DFT results

WC run on Mn₄Fe₂AlPb (space group I4/mmm, no. 139) (remark: doubtful: it includes the strain energy of another functional's geometry) finished: energy of mixing from Mn2FePb and Mn2FeAl in the P4/mmm structure = 62.69 meV/atom